Simulation summary

Compound, Symmetry, Method, Result
tetragonal Al2 B1 O12 P3, I-4, HSE06, calculated VBM–CBM gap 8.03 eV
cubic hafnium nickel silicide Hf6Ni16Si7, Fm-3m, r2SCAN, minimum optical vibrational frequency 89 cm⁻¹; maximum phonon frequency ω_max at the Gamma point (no NAC) 421 cm⁻¹; root mean square phonon frequency ω_rms 241 cm⁻¹